{"compound": "wurtzite aluminium nitride", "system": "complex formed by Hf incorporated on the Al sublattice and Si incorporated on the Al sublattice, charge -1, spin 1/2, about Cs symmetry, nucleus: N with 1 Si at 1.87 Å and 3 Al at 1.90 to 1.92 Å, 3.95 Å from the atom with the most spin, mean of 2 alike", "method": "DD-PBE0 on HSE06 geometries", "¹⁴N isotropic hyperfine coupling constant [MHz]": 12.2, "nitrogen-14 anisotropic hyperfine parameter (A∥ − a)/2 [MHz]": 1.10, "C_Q(¹⁴N) [MHz]": 1.02, "site spin magnetisation (Voronoi-cell integration) [electrons]": 0.024}